When layered La-doped Pca2₁ HfO2, La on 6.25% of cation sites filling adjacent cation planes ⊥ b in turn, with compensating vacancies on 1.56% of O sites (0 GPa, relaxed Hf30La2O63 supercell, single domain, 1-axis on the long axis, 3-axis on the polarization vector as defined from cubic fluorite) is calculated with DFT-LDA (remark: not checked against measurements), the piezoelectric constant d33 is -3.8 pm/V, the piezoelectric constant d31 is -2.2 pm/V, the piezoelectric constant d32 is -1.5 pm/V, the piezoelectric constant d15 is -3.0 pm/V, the piezoelectric constant d24 is 7.4 pm/V and the piezoelectric constant d33,f of a clamped film (along c) is -5.08 pm/V.
When polar orthorhombic Hf0.25Zr0.75O2 (space group 29) with a cation-site Si fraction of 6.25% (σ = 0, Zr23Hf7Si2O64 SQS (one configuration), monodomain, direction 1 = longest axis, direction 3 = +P defined from the fluorite structure) is calculated with DFT (r2SCAN) (remark: not checked against measurements; a more distorted form of the stress-free polar phase is lower; uncertain, as one strain is very soft), the piezoelectric constant d33 is -4.0 pm/V, the piezoelectric constant d31 is -8.4 pm/V, the piezoelectric constant d32 is -0.5 pm/V, the piezoelectric constant d15 is -15.2 pm/V and the piezoelectric constant d24 is 11.6 pm/V.
We ran DFT (PBEsol) on wurtzite BeO with 25% Zn on the cation sublattice (no applied stress, one SQS realization with cell contents Be36Zn12O48, uniformly poled (one domain)) (remark: not checked against measurements) and found that its piezoelectric constant d33 is 2.5 pm/V, its piezoelectric constant d31 is -1.4 pm/V, its piezoelectric constant d15 is -2.1 pm/V and its piezoelectric constant d33,f of a clamped film (along c) is 1.70 pm/V.
When polar orthorhombic (Pca21) Hf0.5Zr0.5O2 with La on 9.38% of the cation sites and V on 9.38% of the cation sites (stress-free, one quasi-random Hf13Zr13La3V3O64 cell, single domain, axis 1 the long one and 3 along the polarization as counted from fluorite) is calculated with DFT (r2SCAN) (remark: not checked against measurements; the polar phase is strongly distorted; uncertain, as one strain is very soft; functionals disagree widely), the piezoelectric constant d33 is -57.8 pm/V.